Calculated properties

compound; space group; case; method; m_e* [m0]
triclinic GaAlSTeSe; P1; under biaxial strain of -1.5% in the (100) plane; GGA-PBEsol; 0.25